DFT results

CrThP₂O₈ (P-1, #2) by r2SCAN+U -> largest atom-resolved magnetic moment 3.16 μB, magnetization 0.00 T, energy advantage of parallel spin alignment over the best alternative arrangement -1 meV per magnetic atom
Hf9Re3PtSi (P63/mmc) by DFT-LDA -> net spin moment 0.00 μ_B/atom
LaBN₂ (R-3c, #167) by r2SCANh -> calculated minimum direct band gap 3.08 eV, mass density 5.68 g cm⁻³, formation energy ΔE_cp relative to the most competing phases 16 meV per atom
FeRaO₃ (R-3m, #166) by r2SCAN+U -> cell volume per atom 14.1 Å^3/atom
CrMnLiF₆ (P-31c, #163) by r2SCAN meta-GGA -> bipolar splitting energy 0.62 eV
Na2Ti3Br8 (R3m) by r2SCAN+rVV10 -> calculated band gap E_g 0.64 eV
IrOsLaSi₂ (P4/nmm, #129) by r2SCAN meta-GGA -> calculated band gap E_g 0.00 eV
ZnIn2S4 (C2221), no spin by r2SCAN+rVV10 -> heat of formation -0.77 eV per atom
MoVKO₆ (P2₁, #4) by DFT (PBEsol) -> mass density 3.78 g cm⁻³
Be₃BaO₄ (P-62c, #190) by HSE06 hybrid DFT -> calculated minimum direct band gap 5.96 eV
CoYSi₂ (Cmcm, #63) by r2SCAN+rVV10 -> cell volume per atom 16.0 Å^3/atom
Mn₂Sr₂AsF₅ (I4mm, #107) by r2SCAN+U -> largest atom-resolved magnetic moment 3.99 μB, magnetization 0.00 T, energy advantage of parallel spin alignment over the best alternative arrangement -94 meV per magnetic atom
ZnCuNi₂ (I-4m2, #119) by r2SCAN meta-GGA -> heat of formation -0.08 eV per atom
Ir₆Ti₂B (Fm-3m, #225) by r2SCAN meta-GGA -> cell volume per atom 13.7 Å^3/atom
V₄ZrHf (F-43m, #216) by DFT (PBEsol) -> calculated band gap E_g 0.00 eV
PtNaRbAs₂ (Pbcm, #57) by r2SCAN meta-GGA -> heat of formation -0.55 eV per atom
Cr₂FeBr₆ (Cc, #9) by r2SCAN+U+rVV10 -> heat of formation -0.91 eV per atom
ScSrCs₂Br₆ (P-6m2, #187) by HSE06 hybrid DFT -> calculated band gap E_g 1.32 eV
SnIn₂BaS₆ (C2/m, #12) by DFT (PBE) -> calculated band gap E_g 1.64 eV
ReVCl₆ (R-3, #148) by r2SCAN+U -> largest atom-resolved magnetic moment 2.41 μB, magnetization 0.00 T, energy advantage of parallel spin alignment over the best alternative arrangement -41 meV per magnetic atom
Rb2PtH2 (I4/mmm) by r2SCAN meta-GGA -> heat of formation -0.36 eV per atom
CrO2 (I-42d) by r2SCAN+U -> mass density 2.78 g cm⁻³, formation energy ΔE_cp relative to the most competing phases 274 meV per atom, N(E_F) 0.06 per eV per atom [experimental value: CrO2 (P42/mnm): density 4.9 g/cm³]
BiMnBaF (P4/nmm, #129) by r2SCAN meta-GGA -> heat of formation -1.96 eV per atom
defect chalcopyrite Al₂HgS₄ by HSE06, on r2SCAN's cells -> HSE06 bandgap pressure coefficient dE_g/dP 98.3 meV per GPa
Ga₂NaKH₆ (P-31c, #163) by r2SCAN meta-GGA -> mass density 2.11 g cm⁻³, formation energy ΔE_cp relative to the most competing phases 30 meV per atom, atomisation energy per atom 2.37 eV per atom
Cr₅Lu₇O₁₈ (P2₁/c, #14) by r2SCAN+U -> net spin moment 0.00 μ_B/atom
SrTiN2 (P4/nmm) by r2SCAN meta-GGA -> heat of formation -1.62 eV per atom
Na₂SiB₂O₆ (R-3m, #166) by r2SCAN+rVV10 -> heat of formation -2.55 eV per atom
Ba2MgO3 (Immm) by r2SCAN meta-GGA -> cell volume per atom 17.6 Å^3/atom
ZnPd₃Ni (I4mm, #107) by r2SCAN meta-GGA (remark: the magnetic order is undecided) -> net spin moment 0.27 μ_B/atom
IrSnS (P2₁/c, #14) by r2SCAN+rVV10 -> calculated band gap E_g 0.66 eV
(CH4O)(Cl2) (P21) by r2SCAN+D4 -> mass density 1.46 g cm⁻³, formation energy ΔE_cp relative to the most competing phases 339 meV per atom